Computed values

With r2SCAN, we obtain for Mg₅Pd₃ [P6̄2m] a bulk modulus of 83 GPa. With r2SCAN+U, we obtain for CaFeO₂ [P4̄2₁m] a bulk modulus of 113 GPa. With r2SCAN, we obtain for NiPdSn₄ [P4/mmm] a bulk modulus of 92 GPa. Calculations on SrIn2O4 [Fd-3m] with r2SCAN yield a bulk modulus of 129 GPa.